Calculated properties

1. Mg-Pd-Bi compound Mg2Pd5Bi (space group Pbam): r2SCAN magnitude of the Bi quadrupole coupling constant 101 MHz, highest ν_NQR(Bi) 16.7 MHz
2. BaCaGaGeN (space group P21/m): r2SCAN magnitude of the N quadrupole coupling constant 1.08 MHz, highest ν_NQR(N) 1.01 MHz
3. Co4 Ge2 Si2 Ti3 (space group Immm): r2SCAN magnitude of the Ge quadrupole coupling constant 36.9 MHz, highest ν_NQR(Ge) 5.73 MHz, electric field gradient Vzz at Si -2.44 ×10²¹ V/m², electric field gradient asymmetry η at the silicon nucleus 0.77
4. Cu-Zn-Al compound Cu4Zn3Al (space group I4/mmm): r2SCAN magnitude of the Al quadrupole coupling constant 0.239 MHz, highest ν_NQR(Al) 0.072 MHz